Computed values

## Zn6STe5 (space group #8)
GGA-PBE results
computed widest DOS gap near the Fermi level E_F: 0.743 eV
computed E_gap (HOMO-LUMO): 0.743 eV

## ordered W0.5Mo0.5HfS2.5Se1.5 (space group #6)
optB88-vdW results
ΔE_f: -1.10 eV atom⁻¹

## In3Ga2AlP6 (space group P3m1)
GFN1-xTB (tight binding) results
G_Hill: 29.85 GPa
Hill Young's modulus E_H: 78.48 GPa
elastic stiffness c11: 111.2 GPa
elastic stiffness c12: 52.06 GPa
elastic stiffness c13: 43.61 GPa
elastic stiffness c33: 134.2 GPa

## NbK6SbSe8 (space group #146)
r2SCAN+rVV10 results
remark: doubtful: it includes the strain energy of another functional's geometry
ΔE_f: -1.16 eV atom⁻¹

## hexagonal germanium dioxide (0001), 7.7 Å thick film
HSE results
ionization energy: 9.55 eV

## ordered Ta0.5Nb0.5SeTe (space group #187)
PBE+D3(BJ) results
unit-cell edge length a: 3.509 angstrom
lattice constant c: 13.10 angstrom

## MoTiBa3O8 (space group #160)
PET-MAD-S 1.6 (machine-learned potential) results
elastic stiffness c11: 68.22 GPa
elastic stiffness c12: 69.35 GPa
elastic stiffness c13: 52.20 GPa
elastic stiffness c33: 166.9 GPa
elastic stiffness c44: 20.41 GPa

## Hf2Au (space group I4/mmm)
r²SCAN results
DOS within ~0.2 eV of E_F: 0.308 states/eV per atom
Fermi-surface average of v_F: 5.510 10⁵ m/s

## PbSiCSn (space group #8)
LDA results
remark: doubtful
DOS within ~0.4 eV of E_F: 0.305 states/eV per atom

## Al2ScYN4 (space group #47)
GGA-PBE results
hole eff. mass (directional harmonic avg.): 0.360 m_e

## ordered InAs0.25Sb0.5P0.25 (space group #6), neutral arsenic vacancy, 32-atom simulation cell
GGA-PBE results
mean outward NN displacement Δr around the defect: -0.145 angstrom
greatest distance moved by any host atom: 1.028 angstrom

## ordered W0.5Mo0.5S1.5Se0.5 (space group #6), 2D form, 2-layer
GLLB-SC results
hole eff. mass (directional harmonic avg.): 1.110 m_e

## ordered Hf0.5Zr0.5TaSi2 (space group #25), neutral antisite tantalum on the zirconium sublattice, relative to the pure elements, supercell of 32 atoms
LDA results
formation energy E_f: 0.35 eV

## YbBaPBr (space group #160)
r²SCAN results
remark: doubtful: it includes the strain energy of another functional's geometry
ΔE_f: -1.86 eV atom⁻¹

## Ti5S8 (space group #12), sulfur-site chlorine (site 2 of 3), sublattice concentration 1/16
GGA-PBEsol results
substitution energy: 0.10 eV

## AlGa2P2As (11-20) (space group #156), 7.8 Å thick film
PET-MAD-S 1.6 (machine-learned potential) results
surface energy: 0.84 J/m²